DFT results

crystal, space group, case, theory, remark, result
BaMgAsF, P4/nmm, "Si_{As}, 1 of 8 replaced", AM05, doubtful, total magnetic moment per cell 0.332 Bohr magnetons; max. atomic spin moment m_s 0.054 Bohr magnetons
ordered Mg0.5Cd0.25Zn0.25Se, Cm, -, PBEsol, -, calculated min. direct gap 1.525 eV
Pt2NiSi4, R-3m, -, HISS, -, electronic density of states near the Fermi level (within about 0.2 eV) 0.252 states/eV per atom
PtTa2Se6, -, 2D slab, PBEsol, -, electronic density of states near the Fermi level (within about 0.4 eV) 0.192 states/eV per atom
K5LiSbAs, R3m, -, WC, -, CBM effective mass 0.13 m0
SrLa3Al8, P3m1, "Ga_{Al} (site 1 of 4), 1 of 24 replaced", SCAN+rVV10, doubtful: it includes the strain energy of another functional's geometry, energy of substitution -0.2 eV
LiAuC2, P-6m2, -, PBEsol, -, average volume per atom 16 Å^3/atom
Sc2CuS, Cmcm, "(1 1 0) slab, 10.5 Å slab", PBEsol, -, electronic density of states near the Fermi level (within about 0.2 eV) 0.769 states/eV per atom